Computed values

formula, case, theory, remark, result
bare (111) face of copper, "reaction [C6H6N]* + AlHMe2 → Me* + [C6H6N]AlHMe (AlHMe2 = hydridodimethylaluminium) at a full inhibitor layer of aniline (bound by aniline → C6H6N* + ½ H2; 5.4 per nm²), 1.48 nm² cell, gas at 10 Pa", transition-state theory on r²SCAN+rVV10, "not checked against measurements; a lower path may exist; an inhibitor lifts off the surface, over an unknown barrier; from a constrained structure, not a true saddle; includes a rearrangement of the surface; its electronic state is in doubt; the top may be a constrained point on the way into the layer; with estimated vibrations", log10 of the prefactor of the reaction from the adsorbed state in s⁻¹ (250 °C) 12.7; log10 of the rate constant of the reaction from the adsorbed state in s⁻¹ (250 °C) -20.2
"HfO2 (amorphous, 6.7 surface F per nm²)", "reaction HfCl4 → HfCl3* + Cl*, 1.19 nm² cell, gas at 10 Pa", transition-state theory on HSE06-D3(BJ)//r²SCAN+rVV10, r2SCAN+rVV10 missed its lab check on sticking probabilities; a lower path may exist; an unconfirmed saddle; includes a rearrangement of the surface; one patch of a glass that a learned potential made; the saddle may be that of another motion; the slab has a lower form; with estimated vibrations, "Arrhenius activation energy of the reaction from the adsorbed state (250 °C) 0.56 eV; log10 of the rate constant of the reaction from the adsorbed state in s⁻¹ (250 °C) 7.4; log10 of the forward rate per site in s⁻¹, ignoring the reverse reaction (250 °C) 4.1"
amorphous SiO2 with 4.1 OH/nm², "tetrakis(dimethylamido)molybdenum adsorbed on a full inhibitor layer of bis(dimethylamino)dimethylsilane (bound by SiMe2(NMe2)2 + H* → SiC4H12N* + C2H7N; 2.1 per nm²), less one molecule per cell,, 1.45 nm² cell, gas at 10 Pa", transition-state theory on optB88-vdW//r²SCAN+rVV10, not checked against measurements; one patch of a glass that a learned potential made; the reference layer relaxed to a lower form; the slab has a lower form; with estimated vibrations, "log10 of the equilibrium fractional coverage by the intact molecule, ignoring reactions (250 °C) -5.9"
bare (0001) face of ruthenium, "reaction [C8H18O3P]H* + Ru(EtCp)2 → [C8H18O3P]Ru(EtCp)* + EtCpH (Ru(EtCp)2 = bis(ethylcyclopentadienyl)ruthenium) at a full inhibitor layer of octylphosphonic acid (bound by OctPO3H2 → PC8H18O3* + ½ H2; 5.7 per nm²), 1.57 nm² cell, gas at 10 Pa", transition-state theory on rev-vdW-DF2//r²SCAN+rVV10, "not checked against measurements; a lower path may exist; an inhibitor lifts off the surface, over an unknown barrier; from a constrained structure, not a true saddle; with estimated vibrations", Arrhenius activation energy of the reaction from the adsorbed state (250 °C) 11.85 eV; log10 of the rate constant of the reaction from the adsorbed state in s⁻¹ (250 °C) -101.3; log10 of the reaction probability per collision (250 °C) -116.2
pristine TiN(100), "reaction Ru(EtCp)2 → C14H17Ru* + H* (by C-H scission, on the surface's metal atoms; Ru(EtCp)2 = bis(ethylcyclopentadienyl)ruthenium) at a full inhibitor layer of p-toluidine (bound by toluidine → C7H8N* + ½ H2; 5.6 per nm²), less one molecule per cell,, 1.78 nm² cell, gas at 10 Pa", transition-state theory on optB88-vdW//r²SCAN+rVV10, "not checked against measurements; from a constrained structure, not a true saddle; the final products' energy is unknown; with estimated vibrations", "log10 of the net rate per site in s⁻¹, ignoring competing reactions (150 °C) -40.2; log10 of the net rate per site in s⁻¹, ignoring competing reactions (250 °C) -32.7; log10 of the net rate per site in s⁻¹, ignoring competing reactions (350 °C) -27.6"
bare (110) face of tungsten, "reaction [C7H5O2]* + HfCl4 → Cl* + [C7H5O2]HfCl3* at a full inhibitor layer of benzoic acid (bound by PhCOOH → C7H5O2* + ½ H2; 2.0 per nm²), 1.48 nm² cell", optB88-vdW//r²SCAN+rVV10, not checked against measurements, reaction energy (from the separated reactants to the adsorbed products) -0.57 eV